DFT results

Hf2ZrWC4 (C2/m) / DFT (LDA) / DOS within ~0.2 eV of EF: 0.302 states/eV per atom
BiSc2InN4 (P4/mmm), +2% (001) biaxial strain / DFT (LDA) / DOS within ~0.2 eV of EF: 0.125 states/eV per atom
Ta2W3N5 (P-6m2), +0.8% (0001) biaxial strain / TPSS / DOS within ~0.2 eV of EF: 0.364 states/eV per atom
NiMn (R-3m) / WC / DOS within ~0.2 eV of EF: 1.750 states/eV per atom / average Fermi velocity: 2.635 10⁵ m/s / largest on-site spin moment: 0.000 μ_B
indium suboxide (In2O) (Pn-3m) / DFT-PBE / DOS within ~0.2 eV of EF: 0.545 states/eV per atom
platinum (Pt), -1.5% (001) biaxial strain / DFT (r2SCAN) / DOS within ~0.2 eV of EF: 1.737 states/eV per atom / average Fermi velocity: 4.226 10⁵ m/s / strain energy per atom: 4.780 meV/atom / mean in-plane stress σ∥ (positive = tensile): -3.602 GPa
VMoN2 (P4/mmm), 6 GPa / DFT-PBEsol / DOS within ~0.2 eV of EF: 0.783 states/eV per atom / DOS spin polarization near EF: 14.29 %
niobium disulfide (NbS2), 2D sheet / WC / DOS within ~0.2 eV of EF: 0.828 states/eV per atom
Hf2ZrMoN4 (P3m1), at 5 GPa / DFT-PBEsol / DOS within ~0.2 eV of EF: 0.396 states/eV per atom
InGa2N2As (I-4m2) / PBE+D3(BJ) / DOS within ~0.2 eV of EF: 0.129 states/eV per atom
ordered Ta0.5Nb1.5AsN (Cm) / r2SCAN+rVV10 / DOS within ~0.2 eV of EF: 0.158 states/eV per atom
AgSbV2O6 (R3) / TPSS / DOS within ~0.2 eV of EF: 0.558 states/eV per atom / DOS spin polarization near EF: 100 % / largest on-site spin moment: 1.265 μ_B